Formula  Symmetry  System  Functional  Remark  Result
a 5-layer stack of MoS2 in AbA BcB AbA BcB CbC stacking  -  sites lettered from the bottom, anions in capitals  rev-vdW-DF2 with spin-orbit coupling  not checked against measurements  Γ-point valence band edge referenced to the upper vacuum level -5.550 eV; VBM weight on layer 1 from the bottom 6 %; VBM weight on layer 2 from the bottom 28 %; VBM weight on layer 3 from the bottom 35 %; VBM weight on layer 4 from the bottom 26 %; VBM weight on layer 5 from the bottom 6 %
MoOCl3* dissociation to MoOCl2* + Cl* at the (321) surface of molybdenum  -  -  RPBE//rev-vdW-DF2  it probably has a faster way to split; no saddle, as the path falls straight to the products  E_max(proposed path) − E(adsorbed reactant) 0.06 eV; apparent barrier along the proposed path, referenced to the gas-phase reactant -4.31 eV
hydroxylated β-Ga2O3(010), with 5.8 terminal OH and 5.8 bridging OH per nm²  -  band of the O-H stretch of hydrogen-bonded OH bonded to two Ga (the 2nd highest in wavenumber of 4 such; 2 modes per cell), 1.4 nm² cell  r2SCAN+rVV10  not checked against measurements; noisy force constants  surface-normal component of the infrared intensity per cell 130 km/mol
Cl-covered Si0.5Ge0.5(100)(2×1) (two Cl per dimer, one on each atom)  -  recoil ejection of GeCl from the surface, kick along the outward normal to the group GeCl as a whole, which has 1 Ge-Ge and 2 Ge-Si bonds to the surface and whose Ge lies 2.07 Å below the highest atom, 1.22 nm² cell at 0 K  r2SCAN  not checked against measurements  rigid separation energy of neutral GeCl from the surface (no atoms relaxed) 5.26 eV
freestanding ZrO2 membrane with (101) faces and 5 cation layers, derived from the tetragonal P42/nmc polymorph  -  orientation referred to a 3.6 Å × 3.6 Å × 5.2 Å cell, in-plane strain ε_xx = ε_yy = -1.5%, uncovered faces  r2SCAN+rVV10  not checked against measurements  mean interplanar spacing of cation planes 1 and 2 over both film surfaces, indexed from each surface inwards 2.950 Å; mean interplanar spacing of cation planes 2 and 3 over both film surfaces, indexed from each surface inwards 2.999 Å
the reaction SiCl2N(C(CH3)(NCH3))(CH3)* → SiClN(C(CH3)(NCH3))(CH3)* + Cl* on Ni-terminated δ-Ni2Si(100) (axes b < a < c)  -  -  harmonic transition-state theory on RPBE//rev-vdW-DF2  -  log10(k_1/s⁻¹), forward step, T = 200 °C 4.2; log10(k_1/s⁻¹), forward step, T = 300 °C 5.5; log10(k_1/s⁻¹), forward step, T = 400 °C 6.5; log10 of the backward rate constant in site⁻¹ s⁻¹ at 300 °C and unit coverages 2.3
non-crystalline InGaZnO4 formed by cooling at 270 kelvin per picosecond  -  In atom (bonded to 5 O; 3.92 Å from the defect) at an O vacancy (charge +2; the missing O was bonded to 2 In and 2 Zn; nearest metals In at 2.2 Å, In at 2.4 Å, Zn at 2.7 Å, Zn at 2.9 Å and Zn at 3.1 Å)  HSE06 on r2SCAN geometries  such values missed their lab check, which had only other elements; a learned potential made the glass  ¹¹⁵In quadrupole coupling C_Q (eQV_zz/h) 235 MHz
reaction of [GeF3(OH)(H2O)2] with HF in water to give [GeF4(H2O)2] and H2O  -  -  ωB97M-V/SMD//B3LYP-D4 with no outer waters  not checked against measurements, and ωB97M-V/SMD's mean absolute error on binding constants is 8.1 log units  log K at 25 °C 6.3; standard Gibbs free energy change for the reaction at 25 °C -36.0 kJ mol⁻¹
gas-phase dissociation GaH3(NMe3)⁺ → GaH2(NMe3) + H⁺  -  -  ωB97M-V//ωB97X-D3(BJ)  not checked against measurements  dissociation energy at 0 K 8.30 eV
amorphous In-Ga-Zn-O (In:Ga:Zn = 4:1:1)  -  O atom (bonded to 3 In; 3.02 Å from the defect) at interstitial H (charge -1; as a hydroxyl; nearest metals In at 2.4 Å, Zn at 2.5 Å, In at 2.5 Å, In at 2.8 Å and In at 2.9 Å)  HSE06 on r2SCAN geometries  such values missed their lab check; a learned potential made the glass; metals trap two of the electrons, and in HSE06 such forms are almost never as stable as charge +1; includes a lasting rearrangement of the glass  NQCC C_Q for ¹⁷O 3.49 MHz
hydroxylated m-HfO2(-111) (2.3 terminal OH/nm², 2.3 bridging OH/nm², 2.3 H2O/nm²)  -  etch step *Hf + *OH + HF(g) → *Hf-F + H2O(g) (HF turning OH into H2O), 1.31 nm² supercell  r2SCAN+rVV10  not checked against measurements; a better way to the gas may need less  highest overall barrier between any state and a later state, with the desorption step counted 1.18 eV
gas-phase dissociation Mo(NtBu)2(NMe2)2 → Mo(NtBu)(NMe2)2 + NtBu  -  -  B2GP-PLYP-D3(BJ)//ωB97X-D3(BJ)  not checked against measurements; a ground state's spin is unsure  BDE at 0 K 5.29 eV
AlN(0001) with a mixed 3:1 NH2:NH3 termination, one group on every top Al atom  -  Mo(CO)6 adsorbed, surface cell area 1.00 nm²  r2SCAN+rVV10  not checked against measurements; the polar slab has an unscreened field  molecular adsorption energy (negative if bound) -0.46 eV
ordered Hf0.5Zr0.5O2  Pc, monoclinic  manganese on the hafnium site, spin-polarized, total moment 4 μB at charge state -1 and 5 μB at charge state -2  r2SCAN  such values missed their lab check  free-to-bound emission linewidth at 0 K (electron capture in charge state -1) 0.57 eV
4H-carborundum  -  nitrogen-oxygen pair (N_i–O_i), 4H polytype, charge -1, Cs symmetry, atom: the defect's O, with 1 C and 3 Si as neighbours  r2SCAN  -  highest single-atom vibrational wavenumber with all other atoms frozen 767 1/cm; ν̃_E (intermediate-stiffness axis, all other atoms fixed) 623 1/cm; lowest vibrational wavenumber from the single-atom partial Hessian (all other atoms frozen) 532 1/cm
gas-phase dissociation Cu(acac)(OH2) → Cu(OH2) + acac  -  acac: acetylacetonato  PBE0-D3(BJ)//ωB97X-D3(BJ)  not checked against measurements  BDE at 0 K 3.73 eV